Calculated properties

RPBE//rev-vdW-DF2 run on PF₃(ads) → PF₂(ads) + F(ads) on Si-terminated Mo₅Si₃(110) finished: activation energy (E_a) relative to the adsorbed reactant state = 0.87 eV, transition-state energy relative to the gas-phase reactant = 0.26 eV
r²SCAN run on cubic diamond (C), pair made of a substitutional Mg impurity and a substitutional Sn impurity (Mg_C–Sn_C), charge-state-specific ground-state geometry finished: lowest principal value of the force dipole tensor at defect charge q = +1, Fermi level at the top of the valence band (positive when it dilates the crystal) = 34.1 eV, elastic dipole tensor, middle principal component, q = +1, E_F at VBM, positive if the defect expands the lattice = 75.4 eV, largest elastic dipole eigenvalue at charge +1, Fermi energy at the valence-band maximum (positive if the lattice expands) = 82.6 eV
a mean-field microkinetic model on rev-vdW-DF2 (worse than guessing on published processes) run on thermal ALD of TiN on N/Ti-terminated TiN(100) from Ti(N(CH3)2)2Cl2, then NH3, then H2, doses: 10 Pa for 2 s then 100 Pa for 10 s then 100 Pa for 10 s, with 5 s purges (remark: this model missed its lab check; the model lacks some of a nitride's states, so a lack of growth may be false; growth from the precursor alone may be false; the model has no sink for the precursor's carbon, so any that stays limits growth; no growth of TiN; that may be false, as this functional puts deposition too far uphill) finished: net growth per cycle (GPC) of N at 100 °C = 0.00 atoms/nm², net growth per cycle (GPC) of Ti at 100 °C = 0.00 atoms/nm², net growth per cycle (GPC) of N at 200 °C = 0.00 atoms/nm², net growth per cycle (GPC) of Ti at 200 °C = 0.00 atoms/nm², net growth per cycle (GPC) of N at 300 °C = 0.00 atoms/nm², net growth per cycle (GPC) of Ti at 300 °C = 0.00 atoms/nm²
r2SCAN+rVV10 on rescaled rev-vdW-DF2 geometries run on substitutional Sc on the Si site 2.8 Å below the Si/Ti-terminated C54-TiSi₂(131) surface, axes chosen so that a < b < c (remark: the same calculation in rev-vdW-DF2 missed its lab check on pure metals) finished: Sc-for-Si substitution energy vs. solid scandium and silicon = 0.96 eV, ΔE_seg (this site minus the equivalent site at 4.6 Å depth) = -0.10 eV
r2SCAN on HSE06 geometries run on monoclinic HfO₂ in P2₁/c, monoclinic, pair made of substitutional Y on the Hf site and a Cu interstitial (Y_Hf–Cuᵢ), charge -1, spin 1/2, about C1 symmetry, nucleus: Y with 7 O at 2.17 to 2.33 Å, part of the defect, 3.39 Å from the atom with the most spin (remark: hardly checked against measurements for such a metal; this charge is never the stable one; the isotropic part lacks core polarization) finished: ⁸⁹Y Fermi contact coupling a_iso = 0.00 MHz, ⁸⁹Y uniaxial hyperfine constant (A∥ − a_iso)/2 = -0.06 MHz
PBE0-D3(BJ)//ωB97X-D3(BJ) run on gas-phase abstraction reaction of F atoms with SiH₃N(CH₃)₂ to give SiH₃N(CH₂)(CH₃) and HF finished: H(products) − H(reactants) at 298 K = -180.0 kJ/mol
r²SCAN run on TiC in Fm3̄m, cubic, substitutional Ta on the Ti site (Ta_Ti) (remark: not checked against measurements) finished: solution energy of Ta relative to bulk Ta and bulk Ti = -0.07 eV
LDA run on polar Pca2₁ phase of ZrO₂ with 6.25 cat.% Na and compensating vacancies on 4.69% of O sites, 0 GPa, Zr₃₀Na₂O₆₁ quasirandom supercell, single configuration (remark: not checked against measurements) finished: a lattice parameter = 5.187 angstrom, cell parameter b = 5.024 angstrom, unit-cell dimension along the c axis = 5.082 angstrom
r²SCAN run on a-InGaZnO (In:Ga:Zn = 5:1:3), O atom (bonded to 2 In and 1 Zn; 3.96 Å from the defect) at an O vacancy holding two H (charge 0; as two H on metals; the missing O was bonded to 2 In and 2 Zn; nearest metals In at 2.1 Å, Zn at 2.3 Å, In at 2.4 Å, Zn at 2.6 Å and Zn at 3.7 Å) (remark: such values missed their lab check; a learned potential made the glass) finished: ¹⁷O quadrupole coupling C_Q (eQV_zz/h) = 5.21 MHz, EFG asymmetry parameter η = 0.44
rev-vdW-DF2 run on single Pd adatom on one-layer WSe₂ (remark: the same calculation in r2SCAN+rVV10 missed its lab check on barriers) finished: minimum activation energy for surface diffusion by hopping = 0.295 eV
r²SCAN run on gallium zinc oxide (amorphous, 1 Ga per 1 Zn), O atom (neighbours Ga at 1.83 Å (which has 4 O), Zn at 1.92 Å (4 O), Zn at 2.00 Å (3 O); 3.23 Å from the defect) at an O vacancy (charge 0; the missing O was bonded to 4 Zn; nearest metals Zn at 1.8 Å, Zn at 1.8 Å, Zn at 1.9 Å, Zn at 3.0 Å and Ga at 3.3 Å) (remark: such values missed their lab check; a learned potential made the glass) finished: ¹⁷O quadrupole coupling C_Q (eQV_zz/h) = 5.32 MHz, EFG asymmetry parameter η = 0.42
harmonic transition-state theory on rev-vdW-DF2 run on the reaction Zn(C2H5)2Cl* → Zn(C2H5)2* + Cl* on W(110) (remark: this method missed its lab check on barriers; no saddle, as the path falls straight to the products) finished: base-10 logarithm of the per-site reverse rate constant in s⁻¹ at 300 °C and unit coverages = -1.0
HSE06 run on InP, substitutional Pd on the In site (Pd_In), net spin moment: 3 μB for charge 0, 2 μB for charge -1 (remark: the spin is unsure; from an extrapolated curve; such barriers missed their lab check, and real ones can be far lower) finished: classical barrier to electron trapping by the defect in charge state 0, from configuration-coordinate curves = 0.35 eV
ωB97M-V/SMD//B3LYP-D4 run on F⁻ cleavage of Si-C in SiF₃-CH₂OH(aq), a cluster model of a low-κ film as made or after plasma, associative pathway, 3 additional explicit waters, etchant concentration 1 mol/L (remark: this method missed its lab check) finished: relative Gibbs energy of the pre-reactive complex (25 °C, separated reactants as zero) = 27.6 kJ/mol, free energy of intermediate 1 (adduct) at 25 °C with respect to the separated reactants = -30.5 kJ/mol, G_rel(TS2) at 25 °C (Si–O bond making, isolated reactants = 0) = -7.6 kJ/mol, ΔG of the second intermediate vs. separated reactants (adduct, 25 °C) = -11.1 kJ/mol, relative Gibbs free energy G_rel of TS3 versus separated reactants, Si-C bond breaking and H transfer, 25 °C = 94.5 kJ/mol, Gibbs free energy of the product complex relative to the separated reactants at 25 °C = -136.2 kJ/mol
TASK run on a Si vacancy near the interface of Si2N2O on Si(001), 5.2 Å into the Si from interface 1, at a site bonded to 4 Si (remark: one site in one model; a nearby site is lower; a lower state of another sort isn't counted; the same calculation in HSE06 missed its lab check) finished: effective Hubbard correlation energy U of the defect at charge +1 = -0.03 eV, effective Hubbard correlation energy U of the defect at charge 0 = 1.36 eV, effective Hubbard correlation energy U of the defect at charge -1 = 0.12 eV
r2SCAN ΔSCF on r2SCAN+rVV10 geometries run on OH/NH-terminated β-Si₃N₄(0001) with 6.0 OH nm⁻² and 6.0 NH nm⁻², C atom (in C12H33N4Zr; bonded to 2 H, N and C; C-N 1.49 Å, C-C 1.51 Å) of reacted Zr(NEtMe)4 (turned into C12H33N4Zr (with H from the slab, on O)), at a coverage of 0.67/nm² (remark: its lab check passed, but had no case like this; the surface is metastable, as it has a lower form; other products may be lower) finished: C 1s binding energy (referenced to the vacuum level of the adsorbate-free surface, calibrated to one measured line) = 291.51 eV
optB88-vdW//rev-vdW-DF2 run on surface reaction H₂O₂_ads → OOH_ads + H_ads on Rh(111) with 6.0 × 10¹⁴ cm⁻² of preadsorbed Cl, cell cross-section 1.01 nm^2 (remark: the same calculation in rev-vdW-DF2 missed its lab check on clean surfaces' barriers; the clean surface's value is doubtful) finished: ΔE_TS relative to the clean surface (gas-phase reference for both) = 0.22 eV
DD-r2SCAN run on beta-Ga₂O₃ in C2/m, monoclinic, pair made of substitutional Zr on the Ga site and an O self-interstitial (Zr_Ga–Oᵢ), charge-state-specific ground-state geometry (remark: the pair may not be bound; not checked against measurements) finished: (+2/+1) defect level above the top of the valence band = 1.51 eV, linear pressure coefficient of ε(+2/+1) − E_VBM = -5 meV/GPa, linear pressure coefficient of E_CBM − ε(+2/+1) = 50 meV/GPa
HSE06 on r2SCAN geometries run on a-InGaZnO (In:Ga:Zn = 2:3:1), O atom (bonded to 1 In, 1 Ga and 2 Zn at 1.92 to 2.29 Å), defect-free, melt-quenched sample 5 (remark: such values missed their lab check; a learned potential made the glass) finished: ¹⁷O quadrupole coupling C_Q (eQV_zz/h) = -2.26 MHz
HSE06 run on bixbyite In2O3 in Ia-3, C on O's site next to F on O's site, charge 0, spin 1/2, about C1 symmetry, nucleus: O with 4 In at 2.13 to 2.22 Å, 3.42 Å from the atom with the most spin (remark: this charge is never the stable one) finished: ¹⁷O A_iso = -10.7 MHz, anisotropic ¹⁷O hyperfine coupling constant b (A∥ = a + 2b) = -4.94 MHz, C_Q(¹⁷O) = 1.39 MHz, EFG asymmetry parameter η = 0.40, net unpaired spin inside the atomic Voronoi polyhedron = 0.029 electrons, s-projected spin magnetization within the atom's PAW sphere = 0.001 electrons
PBEsol on rescaled r2SCAN geometries run on Ta₂AlC in P6₃/mmc, hexagonal, bound Cl–vacancy pair, with the vacancy on the Al site,, nearest neighbors of Cl: 3 Ta (remark: not checked against measurements) finished: vacancy trapping energy of interstitial chlorine neglecting zero-point energy (positive when trapping is favorable) = 2.64 eV, vacancy trap binding energy for the chlorine interstitial (attraction positive, r2SCAN ZPVE included) = 2.64 eV
HSE06 on r2SCAN geometries run on gallium zinc oxide (amorphous, 1 Ga per 2 Zn), O atom (bonded to 1 Ga and 2 Zn at 1.83 to 1.93 Å), defect-free, melt-quenched sample 3 (remark: such values missed their lab check; a learned potential made the glass) finished: ¹⁷O quadrupole coupling C_Q (eQV_zz/h) = 4.76 MHz
PBE0-D3(BJ)/SMD//B3LYP-D4 run on the aqueous cleavage of the W-O bond of WO2(OH)-OWO2OH (a cluster model of WO3) by HF2⁻, 4 further explicit waters, etchant at 1 mol/L, a path on which the metal first binds the new group (remark: this method missed its lab check; the change with temperature is unreliable; the metal has fewer neighbors than in many solids, so may react far more easily than its film; the metal may hold too few waters; ωB97M-V's barriers on metals are below measured ones; forms with a further bridge, which can be much lower, were left out) finished: common logarithm of the transition-state theory (TST) rate per bond per second in 1 molar etchant at 80 °C = 6.3
r2SCAN ΔSCF on r2SCAN+rVV10 geometries run on amorphous Al₂O₃ surface with F at an areal density of 7.2 atoms/nm², C atom (bonded to 3 H and C; one of 3 alike) of intact adsorbed GaEt3, at a coverage of 0.90/nm² (remark: its lab check passed, but had no case like this; one small patch, and a learned potential made the glass; the surface is metastable, as it has a lower form; a bond of the surface opens) finished: C 1s binding energy (referenced to the vacuum level of the adsorbate-free surface, calibrated to one measured line) = 290.78 eV